{"compound": "CH3NCH2 adsorbed on Ir(111)", "method": "detailed balance with unit sticking on RPBE//rev-vdW-DF2", "remark": "the same calculation in rev-vdW-DF2 missed its lab check on binding energies", "log10 of the thermal desorption rate constant k_des in s⁻¹ at 200 °C": 10.2, "log10 of the thermal desorption rate constant k_des in s⁻¹ at 300 °C": 11.6, "log10 of the thermal desorption rate constant k_des in s⁻¹ at 400 °C": 12.6}
{"compound": "atomic Br adsorbed on Si/Ti-terminated C54-TiSi2(131) (axes a < b < c)", "method": "detailed balance with unit sticking on RPBE//rev-vdW-DF2", "remark": "the same calculation in rev-vdW-DF2 missed its lab check on binding energies", "log10 of the thermal desorption rate constant k_des in s⁻¹ at 200 °C": -21.0, "log10 of the thermal desorption rate constant k_des in s⁻¹ at 300 °C": -14.9, "log10 of the thermal desorption rate constant k_des in s⁻¹ at 400 °C": -10.6}
{"compound": "CH3 adsorbed on the Mo (321) facet", "method": "detailed balance with unit sticking on RPBE//rev-vdW-DF2", "remark": "the same calculation in rev-vdW-DF2 missed its lab check on binding energies", "log10 of the thermal desorption rate constant k_des in s⁻¹ at 200 °C": -7.9, "log10 of the thermal desorption rate constant k_des in s⁻¹ at 300 °C": -3.8, "log10 of the thermal desorption rate constant k_des in s⁻¹ at 400 °C": -0.8}
{"compound": "CH3NC(CH3)NCH2 adsorbed on the Ru (10-15) facet", "method": "detailed balance with unit sticking on rev-vdW-DF2", "remark": "this method missed its lab check on binding energies", "log10 of the thermal desorption rate constant k_des in s⁻¹ at 200 °C": -20.5, "log10 of the thermal desorption rate constant k_des in s⁻¹ at 300 °C": -13.6, "log10 of the thermal desorption rate constant k_des in s⁻¹ at 400 °C": -8.9}
{"compound": "Si-terminated IrSi(011) slab (axes b < a < c) carrying adsorbed CH3Cl", "method": "detailed balance with unit sticking on rev-vdW-DF2", "remark": "this method missed its lab check on binding energies", "log10 of the thermal desorption rate constant k_des in s⁻¹ at 200 °C": 10.3, "log10 of the thermal desorption rate constant k_des in s⁻¹ at 300 °C": 11.0, "log10 of the thermal desorption rate constant k_des in s⁻¹ at 400 °C": 11.5}
{"compound": "Co(CO)3(NO)* on Co/Si-terminated CoSi(100)", "method": "detailed balance with unit sticking on rev-vdW-DF2", "remark": "this method missed its lab check on binding energies; a pose with a barely broken bond is lower; some starts fell apart, so it may be short-lived", "log10 of the thermal desorption rate constant k_des in s⁻¹ at 200 °C": -1.0, "log10 of the thermal desorption rate constant k_des in s⁻¹ at 300 °C": 2.5, "log10 of the thermal desorption rate constant k_des in s⁻¹ at 400 °C": 4.9}
{"compound": "HI adsorbed on W(110)", "method": "detailed balance with unit sticking on r2SCAN+rVV10//rev-vdW-DF2", "remark": "the same calculation in rev-vdW-DF2 missed its lab check on binding energies", "log10 of the thermal desorption rate constant k_des in s⁻¹ at 200 °C": 5.0, "log10 of the thermal desorption rate constant k_des in s⁻¹ at 300 °C": 6.7, "log10 of the thermal desorption rate constant k_des in s⁻¹ at 400 °C": 7.9}
{"compound": "AlHCl2 adsorbed on Al-terminated Al3Ti(110)", "method": "detailed balance with unit sticking on RPBE//rev-vdW-DF2", "remark": "the same calculation in rev-vdW-DF2 missed its lab check on binding energies", "log10 of the thermal desorption rate constant k_des in s⁻¹ at 200 °C": 4.3, "log10 of the thermal desorption rate constant k_des in s⁻¹ at 300 °C": 6.5, "log10 of the thermal desorption rate constant k_des in s⁻¹ at 400 °C": 8.0}
{"compound": "Al(N(CH3)2)2(MeCp) adsorbed on Al/Sc-terminated Al3Sc(111)", "method": "detailed balance with unit sticking on optB88-vdW//rev-vdW-DF2", "remark": "the same calculation in rev-vdW-DF2 missed its lab check on binding energies", "log10 of the thermal desorption rate constant k_des in s⁻¹ at 200 °C": -2.9, "log10 of the thermal desorption rate constant k_des in s⁻¹ at 300 °C": 1.3, "log10 of the thermal desorption rate constant k_des in s⁻¹ at 400 °C": 4.1}
{"compound": "Al(C2H5)2I/Al3Ta(110) (Al-terminated)", "method": "detailed balance with unit sticking on rev-vdW-DF2", "remark": "this method missed its lab check on binding energies; some starts fell apart, so it may be short-lived", "log10 of the thermal desorption rate constant k_des in s⁻¹ at 200 °C": 0.0, "log10 of the thermal desorption rate constant k_des in s⁻¹ at 300 °C": 3.2, "log10 of the thermal desorption rate constant k_des in s⁻¹ at 400 °C": 5.4}
{"compound": "CH3CHCH2* on tetragonal MoSi2(110) (Mo/Si termination)", "method": "detailed balance with unit sticking on rev-vdW-DF2", "remark": "this method missed its lab check on binding energies", "log10 of the thermal desorption rate constant k_des in s⁻¹ at 200 °C": 5.2, "log10 of the thermal desorption rate constant k_des in s⁻¹ at 300 °C": 7.5, "log10 of the thermal desorption rate constant k_des in s⁻¹ at 400 °C": 9.1}
{"compound": "SiH2Cl2 adsorbed on the Rh (211) facet", "method": "detailed balance with unit sticking on optB88-vdW//rev-vdW-DF2", "remark": "the same calculation in rev-vdW-DF2 missed its lab check on binding energies", "log10 of the thermal desorption rate constant k_des in s⁻¹ at 200 °C": 6.9, "log10 of the thermal desorption rate constant k_des in s⁻¹ at 300 °C": 8.5, "log10 of the thermal desorption rate constant k_des in s⁻¹ at 400 °C": 9.5}